Computed values

According to BEEF-vdW, SnIrLu (space group P-62m, No. 189) has a density of states within about 0.2 eV of the Fermi level of 0.571 states/eV per atom.

According to HSE06, a (110) film of InZnLaCa (ca. 8 Å thick) has a density of states within about 0.2 eV of the Fermi level of 0.427 states/eV per atom.